First-principles data

r2SCAN+rVV10 gives MgCdPd3Si (space group R3m) (remark: doubtful: it includes the strain energy of another functional's geometry) a formation energy referenced to the R-3m phases of Mg2Pd3Si and Cd2Pd3Si of -7.721 meV/atom.